First-principles data

crystal	system	method	min. d(Ti-N) to the dissociating ligand, reactant structure [Å]	longest Ti-N bond length to the leaving ligand in the reactant [Å]	total WMBO to the leaving ligand	atoms-in-molecules (AIM) charge on the leaving ligand in the reactant [e]	electronic dissociation energy with fragments kept at their geometries in the reactant [kJ mol⁻¹]
gas-phase reaction TiCl3(iPr-amd) → TiCl3 + iPr-amd	iPr-amd: N,N'-diisopropylacetamidinato	PBE0-D3(BJ)	2.024	2.066	1.20	-0.41	444